First-principles data

DFT-r2SCAN gives the (110) face of TiNbCu4 (Amm2) (7.7 Å thick film) (remark: doubtful: it includes the strain energy of another functional's geometry) a surface energy σ of 2.1 J/m^2. PET-MAD-S 1.6 (machine-learned potential) predicts that the (001) face of NaCl-type YS (11.1 Å thick film) has a surface energy σ of 0.6 J/m^2. EAM (force field) gives the (100) face of TiW2 (Fmmm) (6.3 Å thick film) a surface energy σ of 2.5 J/m^2. PET-OMAD-S (machine-learned potential) gives the (101) face of RhPb2 (I4/mcm) (6.6 Å thick film) a surface energy σ of 0.7 J/m^2. MACE-MPA-0 (machine-learned potential) gives the (110) face of W2CoNi (Pmmm) (4.3 Å thick film) a surface energy σ of 2.3 J/m^2. DFT-PBE gives the (110) face of Cu (8.7 Å thick film) a surface energy σ of 2.0 J/m^2. In experiments on Cu (Fm-3m), the mean surface energy is 1.65 J/m² (solid-vapor). DFT-PBE gives the (010) face of W3Ge2Si4 (C2/m) (9.1 Å thick film) (remark: doubtful: it includes the strain energy of another functional's geometry) a surface energy σ of 2.1 J/m^2. PET-OMat-S (machine-learned potential) gives the (111) face of awaruite (Ni3Fe) (8.1 Å thick film) a surface energy σ of 2.1 J/m^2. revPBE gives the (010) face of ordered TiSi0.5Ge0.5 (P-6m2) (3.5 Å thick film) (remark: doubtful: it includes the strain energy of another functional's geometry) a surface energy σ of 1.3 J/m^2. DFT-PBE gives the (100) face of ordered Sn0.5Ge0.5 (Fmmm) (8.2 Å thick film) a surface energy σ of 0.4 J/m^2. PBE+D3(BJ) gives the (110) face of zinc blende CdO (7.3 Å thick film) (remark: doubtful: it includes the strain energy of another functional's geometry) a surface energy σ of 0.9 J/m^2. Experiment gives CdO (Fm-3m) a mean surface energy of 0.5 J/m² (rough surface enthalpy from heat of dissolution of powder, heat of solution calorimetry). rSCAN predicts that the (0001) face of FeCo2 (P-3m1) (18.5 Å thick film) (remark: doubtful: it includes the strain energy of another functional's geometry) has a surface energy σ of 2.6 J/m^2. PBE+D4 predicts that the (110) face of ordered Hg0.5Zn0.5O (Cmmm) (6.1 Å thick film) (remark: doubtful: it includes the strain energy of another functional's geometry) has a surface energy σ of 0.4 J/m^2. r²SCAN+rVV10 gives the (100) surface of TaWMo (I4mm) (9.5 Å film) a surface energy σ of 4.2 J/m^2. WC gives the (111) surface of Cr (Im-3m) (8.9 Å film) (remark: doubtful: it includes the strain energy of another functional's geometry) a surface energy σ of 3.7 J/m^2. Experiment gives Cr (bcc, Im-3m) a mean surface energy of 2.32 J/m² (value for 0 K). DFT-PBE predicts that the (100) surface of RuO2 (P42/mnm) (6.7 Å film) has a surface energy σ of 1.4 J/m^2. MACE-MPA-0 (machine-learned potential) predicts that the (100) face of alpha-LiFeO2-type LiInO2 (6.5 Å thick film) has a surface energy σ of 0.7 J/m^2. MEAM (force field) gives the (111) face of Ag (9.6 Å thick film) a surface energy σ of 0.8 J/m^2. Experiment gives Ag (Fm-3m) a mean surface energy of 1.14 J/m² (crystal-vapor). rev-vdW-DF2 predicts that the (110) surface of zinc-blende GaAs (F-43m) (12.1 Å film) (remark: doubtful: it includes the strain energy of another functional's geometry) has a surface energy σ of 0.7 J/m^2. Experimentally, it has a surface energy of 0.86 J/m² (zinc-blende, (110) face). rSCAN predicts that the (001) face of Co3Se4 (C2/m) (5.3 Å thick film) (remark: doubtful: it includes the strain energy of another functional's geometry) has a surface energy σ of 1.0 J/m^2. optB88-vdW predicts that the (11-20) face of NiFe (P-6m2) (6.2 Å thick film) (remark: doubtful: it includes the strain energy of another functional's geometry) has a surface energy σ of 2.7 J/m^2. EAM (force field) gives the (010) face of TiTaMo2 (Imm2) (6.7 Å thick film) a surface energy σ of 2.0 J/m^2. MACE-MPA-0 (machine-learned potential) predicts that the (010) surface of ScTiN2 (Pmmn) (6.6 Å film) has a surface energy σ of 1.5 J/m^2. EAM (force field) gives the (010) face of Ta3Mo2 (Fmmm) (4.6 Å thick film) a surface energy σ of 2.0 J/m^2.